Calculated properties

At the r2SCAN-D4//ωB97X-D3(BJ) level, gaseous AsH(tBu) (name: (tert-butyl)hydridoarsenic) (remark: not checked against measurements) shows a vertical ionization energy of 8.44 eV, an adiabatic ionization energy (the cation is rearranged) of 7.70 eV, a vertical electron affinity of 0.94 eV, an adiabatic electron affinity of 1.03 eV and an anion vertical detachment energy of 1.03 eV. At the CCSD(T)//ωB97X-D3(BJ) level, gaseous TeO2 (name: tellurium dioxide) (remark: not checked against measurements) shows a vertical ionization energy of 11.17 eV, a vertical electron affinity of 1.88 eV and an anion vertical detachment energy of 2.10 eV. At the PBE0-D3(BJ)//ωB97X-D3(BJ) level, gaseous SnH2(OH2) (name: aquadihydridotin) (remark: not checked against measurements) shows a vertical ionization energy of 8.17 eV, an adiabatic ionization energy (the cation is in loosely held pieces) of 7.11 eV, a vertical electron affinity of 0.27 eV, an adiabatic electron affinity (the anion is in loosely held pieces) of 1.18 eV and an anion vertical detachment energy (the anion is in loosely held pieces) of 1.63 eV. According to PBE0-D3(BJ)//ωB97X-D3(BJ), gaseous SnH(OH)3 (name: hydridotrihydroxotin) (remark: not checked against measurements) has a vertical ionization energy of 10.85 eV, an adiabatic ionization energy of 10.15 eV, an adiabatic electron affinity of 0.63 eV and an anion vertical detachment energy of 2.11 eV.